With DFT-r2SCAN, we obtain for Se at the As position in Ga$_4$NP$_2$As in #115 (sublattice concentration 1/4) a calculated largest energy gap near the Fermi level of 0.620 eV and a calculated HOMO-LUMO energy gap ΔE$_{HL}$ of 0.000 eV.

Calculations on Hf3SnSe8 in P2/m with HSE06+D3(BJ) yield a calculated largest energy gap near the Fermi level of 0.486 eV and a calculated HOMO-LUMO energy gap ΔE$_{HL}$ of 0.486 eV.

Calculations on neutral antisite Na on the Cr sublattice in CrNaSi$_2$O$_6$ in #15 (supercell of 40 atoms) with DFT-HSE06 yield a calculated largest energy gap near the Fermi level of 1.612 eV, a calculated HOMO-LUMO energy gap ΔE$_{HL}$ of 1.314 eV, a net μ$_{spin}$ per cell of 7 μB and a highest spin magnetic moment among all atomic sites of 2.490 μB.

Calculations on I at the Te position in beryllium telluride in #136 (sublattice concentration 1/16) with DFT-HSE06 yield a calculated largest energy gap near the Fermi level of 2.592 eV and a calculated HOMO-LUMO energy gap ΔE$_{HL}$ of 0.000 eV. Experimentally, undoped BeTe (zinc blende, F-43m) has a band gap of 2.8 eV (300 K, indirect, optical reflection).

With sX-LDA, we obtain for σ-nickel pyrophosphate (remark: not the ground state) a calculated largest energy gap near the Fermi level of 6.664 eV, a calculated HOMO-LUMO energy gap ΔE$_{HL}$ of 6.664 eV and a highest spin magnetic moment among all atomic sites of 1.842 μB.

Calculations on a neutral Se vacancy in Zn$_3$HgS$_3$Se in #160 (supercell of 32 atoms) with RS-DDH+SOC yield a calculated largest energy gap near the Fermi level of 2.081 eV and a calculated HOMO-LUMO energy gap ΔE$_{HL}$ of 2.081 eV.

With DFT-PBEsol, we obtain for Fe at the In position in indium vanadate-V (sublattice concentration 1/4) a calculated largest energy gap near the Fermi level of 0.726 eV and a calculated HOMO-LUMO energy gap ΔE$_{HL}$ of 0.726 eV.

With B1WC, we obtain for Se at the Sb position (site 3 of 4) in Al$_4$CdSb$_4$S in #160 (sublattice concentration 1/16) (remark: doubtful) a calculated largest energy gap near the Fermi level of 0.704 eV, a net μ$_{spin}$ per cell of 0.000 μB and a highest spin magnetic moment among all atomic sites of 0.000 μB.